transition-state theory on RPBE with PBEsol's prefactor gives one molybdenum adatom on a 1×1 commensurate rhodium overlayer two atomic layers thick on Ru(0001) (remark: not checked against measurements; the added element's arrangement is assumed) a jump rate per path along the easiest diffusion direction at 25 °C of 16000 s⁻¹, a jump rate per path along the easiest diffusion direction at 100 °C of 770000 s⁻¹, a jump rate per path along the easiest diffusion direction at 250 °C of 6.3e+07 s⁻¹ and a jump rate per path along the easiest diffusion direction at 400 °C of 7.3e+08 s⁻¹.
transition-state theory on PBEsol with r²SCAN+rVV10's prefactor predicts that an isolated Cu adatom on Cu(111) with 0.25 ML of Pd substituted into the surface layer (remark: not checked against measurements; the added element's arrangement is assumed) has a jump rate per path along the easiest diffusion direction at 25 °C of 3.5e+09 s⁻¹, a jump rate per path along the easiest diffusion direction at 100 °C of 1.3e+10 s⁻¹ and a jump rate per path along the easiest diffusion direction at 250 °C of 5.3e+10 s⁻¹.
transition-state theory on PBEsol with r²SCAN+rVV10's prefactor predicts that a single Pd adatom on a monolayer of Pd adopting the in-plane lattice of W(110) (remark: not checked against measurements; the added element's arrangement is assumed) has a jump rate per path along the easiest diffusion direction at 25 °C of 2.4e+06 s⁻¹, a jump rate per path along the easiest diffusion direction at 100 °C of 3.5e+07 s⁻¹, a jump rate per path along the easiest diffusion direction at 250 °C of 7.6e+08 s⁻¹ and a jump rate per path along the easiest diffusion direction at 400 °C of 4.2e+09 s⁻¹.
transition-state theory on r²SCAN+rVV10 with RPBE's prefactor predicts that a single Cl adatom on Co(0001) (remark: this method missed its lab check on barriers) has a jump rate per path along the easiest diffusion direction at 25 °C of 7.6e+08 s⁻¹, a jump rate per path along the easiest diffusion direction at 100 °C of 4e+09 s⁻¹, a jump rate per path along the easiest diffusion direction at 250 °C of 2.6e+10 s⁻¹ and a jump rate per path along the easiest diffusion direction at 400 °C of 7.5e+10 s⁻¹.
transition-state theory on r²SCAN+rVV10 predicts that a single Mo adatom on 2 ML pseudomorphic W/Mo(110) (remark: not checked against measurements; the added element's arrangement is assumed) has a jump rate per path along the easiest diffusion direction at 25 °C of 0.071 s⁻¹, a jump rate per path along the easiest diffusion direction at 100 °C of 36 s⁻¹, a jump rate per path along the easiest diffusion direction at 250 °C of 43000 s⁻¹ and a jump rate per path along the easiest diffusion direction at 400 °C of 2.2e+06 s⁻¹.